Calculated properties

Task: estimate the rev-vdW-DF2 result for N in Cmcm (ε_[010] = +1.5%, uniaxial) (remark: doubtful: two programs disagree under rev-vdW-DF2).
Answer: V/N 21.5 Å^3/atom

Q: What does vdW-DF3-opt2 give for ZnSr2BaSi2O8 in P-3m1?
A: The elastic constant C33 is 259.3 GPa, the elastic constant C44 is 44.50 GPa, the Poisson's ratio (Voigt–Reuss–Hill average) is 0.291, the polycrystalline longitudinal sound velocity is 5.992 km/s, the S-wave velocity of the polycrystalline material is 3.251 km/s and the Debye characteristic temperature from elastic data is 456.4 K.

Task: estimate the EAM (force field) result for Ni5Ag2 in I4/mmm (remark: without LO-TO splitting).
Answer: highest optical phonon frequency at Γ 281 cm^-1

Q: What does HISS give for Zn4BeS4Te in R3m?
A: The calculated lowest direct bandgap is 1.593 eV.

Task: estimate the r2SCAN meta-GGA result for PtPd7B4 in Cm.
Answer: V/N 12.7 Å^3/atom

Task: estimate the PET-OMat-S (machine-learned potential) result for In4NPAs2 in Amm2.
Answer: V/N 25.0 Å^3/atom

Task: estimate the DFT (PBEsol) result for Sc2ZrAlC in P4/mmm.
Answer: elastic constant C33 302.1 GPa, elastic constant C44 82.71 GPa, isotropically averaged Drude plasma energy 3.161 eV, intraband plasma energy for polarisation parallel to the basal plane 2.912 eV, ħω_p,c 3.607 eV and ρ0λ averaged over transport directions 20.48 10⁻¹⁶ Ω m²

Task: estimate the r2SCAN meta-GGA result for TaNO in I41md.
Answer: lowest zone-center optical phonon frequency (negative if imaginary) 101.1 cm^-1, mean κ_lat (T = 300 K) 14.08 W/m·K, κ_lat ⊥ c at room temperature 17.50 W/m·K, κph ∥ c at room temperature 7.229 W/m·K and mean κ_lat of the monoisotopic crystal at room temperature 14.09 W/m·K

Q: What does GFN1-xTB (tight binding) give for AlGa5P4As2 in P3m1 (ε_[11-20] = -1%, uniaxial)?
A: The V/N is 23.7 Å^3/atom.

Task: estimate the HSE12s result for SnSrNa2Te4 in I-42m.
Answer: V/N 32.5 Å^3/atom

Task: estimate the r2SCAN+SOC result for Ti2WHfC4 in R3m.
Answer: N(E) within ~0.2 eV of EF 0.232 states/eV per atom

Q: What does DFT (PBEsol) give for Pt3Ir in P4/mmm?
A: The intrinsic resistivity at 300 K is 11.4 μΩ-cm.

Q: What does DFT (PBEsol) give for ZnAlSbTe in R3m (+1% uniaxial strain along [1-100]) (remark: without LO-TO splitting)?
A: The highest optical phonon frequency at Γ is 317 cm^-1.

Task: estimate the AFQMC result for chalcopyrite NaPN2.
Answer: energy of cohesion 4.346 eV/atom

Task: estimate the DFT (PBEsol) result for BaLaCd2Sn2 in P-3m1.
Answer: formation energy from the elements -0.60 eV/atom

Task: estimate the r2SCAN meta-GGA result for Al2IrRhBa in I-4m2 (lattice fixed to that of BaRhIrSn2) (remark: doubtful).
Answer: ħω_p,c 1.702 eV and ρ0λ along c 62.38 10⁻¹⁶ Ω m²